{"formula": "gaseous Nb(SiH3)F3", "case": "name: trifluoro(silyl)niobium", "xc": "ωB97M-V//ωB97X-D3(BJ)", "remark": "not checked against measurements", "adiabatic EA [eV]": 1.79}